## nickel zinc antimonide Ni2ZnSb (Fm-3m, No. 225)
MACE-MPA-0 (machine-learned potential) results
Hill-averaged shear modulus G_H: 12.58 GPa
VRH Young's modulus: 36.50 GPa
second-order elastic constant C11: 125.9 GPa
second-order elastic constant C12: 121.0 GPa
second-order elastic constant C44: 31.13 GPa
Poisson's ratio (Voigt–Reuss–Hill average): 0.450

## In5NP4 (R3m)
PBEsol results
Hill-averaged shear modulus G_H: 30.90 GPa
VRH Young's modulus: 81.11 GPa
second-order elastic constant C11: 116.4 GPa
second-order elastic constant C12: 50.73 GPa
second-order elastic constant C13: 44.43 GPa
second-order elastic constant C33: 138.2 GPa

## LiMgSeCl (R3m, No. 160)
PET-OMAD-S (machine-learned potential) results
Hill-averaged shear modulus G_H: 7.87 GPa
VRH Young's modulus: 21.71 GPa
second-order elastic constant C11: 48.04 GPa
second-order elastic constant C12: 26.20 GPa
second-order elastic constant C13: 20.31 GPa
second-order elastic constant C33: 40.34 GPa

## TaPd5 intermetallic (Cmmm, No. 65)
SevenNet-l3i5 (machine-learned potential) results
Hill-averaged shear modulus G_H: 52.14 GPa
VRH Young's modulus: 143.3 GPa
Poisson's ratio (Voigt–Reuss–Hill average): 0.374
v_L (polycrystal): 4.547 km/s
polycrystalline transverse sound velocity: 2.040 km/s
θ_D^el: 273.3 K

## TiPd2Cu intermetallic (I4/mmm, No. 139)
PET-OMat-S (machine-learned potential) results
Hill-averaged shear modulus G_H: 69.87 GPa
VRH Young's modulus: 182.6 GPa
second-order elastic constant C11: 207.9 GPa
second-order elastic constant C12: 136.2 GPa
second-order elastic constant C13: 126.3 GPa
second-order elastic constant C33: 224.5 GPa

## Ca2GaGe (Amm2)
PET-MAD-S 1.6 (machine-learned potential) results
Hill-averaged shear modulus G_H: 34.59 GPa
VRH Young's modulus: 82.32 GPa
Poisson's ratio (Voigt–Reuss–Hill average): 0.190
v_L (polycrystal): 4.988 km/s
polycrystalline transverse sound velocity: 3.086 km/s
θ_D^el: 344.6 K

## Sc2Ru4ZnGa intermetallic (P4/mmm, No. 123)
MACE-MPA-0 (machine-learned potential) results
Hill-averaged shear modulus G_H: 61.11 GPa
VRH Young's modulus: 160.9 GPa
second-order elastic constant C11: 232.6 GPa
second-order elastic constant C12: 95.05 GPa
second-order elastic constant C13: 111.5 GPa
second-order elastic constant C33: 215.6 GPa

## Zr3TiN4O2 (Cm, No. 8)
MACE-MPA-0 (machine-learned potential) results
Hill-averaged shear modulus G_H: 72.38 GPa
VRH Young's modulus: 188.3 GPa
frequency of the highest optical mode at Γ in the computed cell: 622.1 1/cm
Poisson's ratio (Voigt–Reuss–Hill average): 0.301
v_L (polycrystal): 7.091 km/s
polycrystalline transverse sound velocity: 3.784 km/s

## tin bismuth sulfide Sn2Bi2S5 (Cm, No. 8)
PBEsol results
Hill-averaged shear modulus G_H: 21.44 GPa
VRH Young's modulus: 54.56 GPa
frequency of the highest optical mode at Γ in the computed cell: 235.4 1/cm
Poisson's ratio (Voigt–Reuss–Hill average): 0.272
v_L (polycrystal): 3.433 km/s
polycrystalline transverse sound velocity: 1.921 km/s

## Ba3SiSeS3O (R3m)
PBEsol results
Hill-averaged shear modulus G_H: 17.37 GPa
VRH Young's modulus: 45.79 GPa
second-order elastic constant C11: 83.16 GPa
second-order elastic constant C12: 43.99 GPa
second-order elastic constant C13: 27.12 GPa
second-order elastic constant C33: 44.18 GPa

## Mo2RuNi intermetallic (I4/mmm, No. 139)
PET-OMat-S (machine-learned potential) results
Hill-averaged shear modulus G_H: 113.9 GPa
VRH Young's modulus: 297.4 GPa
second-order elastic constant C11: 331.4 GPa
second-order elastic constant C12: 235.9 GPa
second-order elastic constant C13: 190.8 GPa
second-order elastic constant C33: 391.7 GPa

## LuNbGe4 (Amm2)
PET-OMAD-S (machine-learned potential) results
Hill-averaged shear modulus G_H: 60.67 GPa
VRH Young's modulus: 152.0 GPa
Poisson's ratio (Voigt–Reuss–Hill average): 0.253
v_L (polycrystal): 4.581 km/s
polycrystalline transverse sound velocity: 2.635 km/s
θ_D^el: 334.4 K

## InGa2AlSb2As2 (Amm2, No. 38)
PET-MAD-S 1.6 (machine-learned potential) results
Hill-averaged shear modulus G_H: 29.97 GPa
VRH Young's modulus: 75.86 GPa
frequency of the highest optical mode at Γ in the computed cell: 328.2 1/cm
formation energy referenced to the Amm2 phases of InGa2AlSb4 and InGa2AlAs4: 28.21 meV/atom
Poisson's ratio (Voigt–Reuss–Hill average): 0.266
Vickers hardness H_V from an empirical formula: 4.526 GPa

## ScHf3N2S2 (P3m1, No. 156)
SevenNet-0 (machine-learned potential) results
Hill-averaged shear modulus G_H: 70.34 GPa
VRH Young's modulus: 182.1 GPa
second-order elastic constant C11: 237.2 GPa
second-order elastic constant C12: 89.18 GPa
second-order elastic constant C13: 105.5 GPa
second-order elastic constant C33: 256.8 GPa

## Cd2GeSe4 (I-42m, No. 121)
PBEsol results
Hill-averaged shear modulus G_H: 13.19 GPa
VRH Young's modulus: 34.32 GPa
second-order elastic constant C11: 42.51 GPa
second-order elastic constant C12: 16.92 GPa
second-order elastic constant C13: 25.67 GPa

## Cd4SSe2Te (I-4, No. 82)
PET-OMat-S (machine-learned potential) results
Hill-averaged shear modulus G_H: 14.86 GPa
VRH Young's modulus: 40.07 GPa
second-order elastic constant C11: 55.86 GPa
second-order elastic constant C12: 38.40 GPa
second-order elastic constant C13: 38.00 GPa
second-order elastic constant C33: 54.93 GPa

## V4Se4BrCl3 (Cm, No. 8)
rVV10 results
Hill-averaged shear modulus G_H: 18.84 GPa
VRH Young's modulus: 47.51 GPa
frequency of the highest optical mode at Γ in the computed cell: 320.4 1/cm
maximum spin magnetic moment on a single atom: 1.892 μB
Poisson's ratio (Voigt–Reuss–Hill average): 0.261

## barium beryllium arsenide Ba3Be2As4 (C2/m, No. 12)
PET-MAD-S 1.6 (machine-learned potential) results
Hill-averaged shear modulus G_H: 26.48 GPa
VRH Young's modulus: 65.32 GPa
Poisson's ratio (Voigt–Reuss–Hill average): 0.233
v_L (polycrystal): 3.876 km/s
polycrystalline transverse sound velocity: 2.286 km/s
θ_D^el: 252.7 K

## AuCu2PS4 (I-42m, No. 121)
PBEsol results
Hill-averaged shear modulus G_H: 15.11 GPa
VRH Young's modulus: 42.97 GPa
second-order elastic constant C11: 119.1 GPa
second-order elastic constant C12: 84.08 GPa
second-order elastic constant C13: 77.49 GPa

## BaMg2P2O8 (R-3, No. 148)
SevenNet-0 (machine-learned potential) results
Hill-averaged shear modulus G_H: 42.84 GPa
VRH Young's modulus: 104.4 GPa
second-order elastic constant C11: 179.8 GPa
second-order elastic constant C12: 57.04 GPa
second-order elastic constant C13: 31.14 GPa
second-order elastic constant C33: 56.48 GPa

## CsRbGaInO4 (P2/m, No. 10)
SevenNet-0 (machine-learned potential) results
Hill-averaged shear modulus G_H: 31.11 GPa
VRH Young's modulus: 83.59 GPa
Poisson's ratio (Voigt–Reuss–Hill average): 0.344
v_L (polycrystal): 4.631 km/s
polycrystalline transverse sound velocity: 2.260 km/s
θ_D^el: 300.5 K

## Ti4AuAg intermetallic (P4/mmm, No. 123)
EAM (force field) results
remark: doubtful: it relaxed to a cell whose proportions differ from the given one's by over 8%
Hill-averaged shear modulus G_H: 28.41 GPa
VRH Young's modulus: 78.11 GPa
second-order elastic constant C11: 161.0 GPa
second-order elastic constant C12: 57.46 GPa
second-order elastic constant C13: 93.33 GPa
second-order elastic constant C33: 125.3 GPa

## strontium cadmium oxide Sr2CdO3 (I4/mmm, No. 139)
LDA results
Hill-averaged shear modulus G_H: 64.68 GPa
VRH Young's modulus: 163.7 GPa
second-order elastic constant C11: 193.2 GPa
second-order elastic constant C12: 84.73 GPa
second-order elastic constant C13: 64.74 GPa

## Si2STe2Se (Cm, No. 8)
PET-OMAD-S+D3(BJ) (machine-learned potential) results
Hill-averaged shear modulus G_H: 9.13 GPa
VRH Young's modulus: 23.46 GPa
frequency of the highest optical mode at Γ in the computed cell: 515.3 1/cm
formation energy referenced to the Cm phases of Si2SSe3 and Si2STe3: 8.313 meV/atom
Poisson's ratio (Voigt–Reuss–Hill average): 0.286

## hafnium tantalum tungsten carbide HfTa2W3C6 (P4mm, No. 99)
PET-MAD-S 1.6 (machine-learned potential) results
Hill-averaged shear modulus G_H: 158.9 GPa
VRH Young's modulus: 404.4 GPa
second-order elastic constant C11: 489.5 GPa
second-order elastic constant C12: 278.3 GPa
second-order elastic constant C13: 122.2 GPa
second-order elastic constant C33: 638.7 GPa

## ScIn2GaO6 (P-6m2)
PBEsol results
Hill-averaged shear modulus G_H: 67.23 GPa
VRH Young's modulus: 178.7 GPa
second-order elastic constant C11: 267.9 GPa
second-order elastic constant C12: 160.5 GPa
second-order elastic constant C13: 113.8 GPa

## lithium titanium tin oxide Li4TiSnO6 (C2/m, No. 12)
SevenNet-0 (machine-learned potential) results
Hill-averaged shear modulus G_H: 38.98 GPa
VRH Young's modulus: 104.5 GPa
frequency of the highest optical mode at Γ in the computed cell: 640.9 1/cm
Poisson's ratio (Voigt–Reuss–Hill average): 0.340
v_L (polycrystal): 6.389 km/s
polycrystalline transverse sound velocity: 3.144 km/s

## barium strontium arsenide Ba2SrAs2 (P-3m1, No. 164)
PET-MAD-S 1.6 (machine-learned potential) results
Hill-averaged shear modulus G_H: 15.51 GPa
VRH Young's modulus: 40.46 GPa
second-order elastic constant C11: 59.62 GPa
second-order elastic constant C12: 30.38 GPa
second-order elastic constant C13: 23.70 GPa
second-order elastic constant C33: 42.59 GPa

## Hg3ZnS3Se (Pm, No. 6)
PBEsol results
Hill-averaged shear modulus G_H: 17.89 GPa
VRH Young's modulus: 48.85 GPa
frequency of the highest optical mode at Γ in the computed cell: 300.1 1/cm
Poisson's ratio (Voigt–Reuss–Hill average): 0.365
v_L (polycrystal): 3.431 km/s
polycrystalline transverse sound velocity: 1.582 km/s

## barium strontium magnesium sulfide Ba2SrMgS4 (P2/m, No. 10)
MACE-MPA-0 (machine-learned potential) results
Hill-averaged shear modulus G_H: 23.24 GPa
VRH Young's modulus: 59.89 GPa
Poisson's ratio (Voigt–Reuss–Hill average): 0.288
v_L (polycrystal): 4.534 km/s
polycrystalline transverse sound velocity: 2.472 km/s
θ_D^el: 270.0 K

## Hf3Zn2Ga intermetallic (P4/mmm, No. 123)
PET-OMat-S (machine-learned potential) results
Hill-averaged shear modulus G_H: 41.86 GPa
VRH Young's modulus: 111.1 GPa
second-order elastic constant C11: 143.6 GPa
second-order elastic constant C12: 94.30 GPa
second-order elastic constant C13: 88.17 GPa
second-order elastic constant C33: 136.0 GPa

## HfZrCN (Pmn2_1, No. 31)
PET-MAD-S 1.6 (machine-learned potential) results
Hill-averaged shear modulus G_H: 128.8 GPa
VRH Young's modulus: 323.1 GPa
Poisson's ratio (Voigt–Reuss–Hill average): 0.254
v_L (polycrystal): 6.415 km/s
polycrystalline transverse sound velocity: 3.684 km/s
θ_D^el: 519.0 K